DFT results

crystal & case & theory & remark & quadrupole coupling C_Q of ⁷¹Ga [MHz] \\
\hline
InGaZnO₄ in the amorphous phase & Ga atom (bonded to 4 O; 3.22 Å from the defect) at interstitial H (charge -1; as a hydroxyl; nearest metals Ga at 2.4 Å, Ga at 2.5 Å, Zn at 2.8 Å, Ga at 2.9 Å and Ga at 3.1 Å) & LAK on r²SCAN geometries & such values missed their lab check; a learned potential made the glass; metals trap two of the electrons, and in HSE06 such forms are almost never as stable as charge +1 & 10.5 \\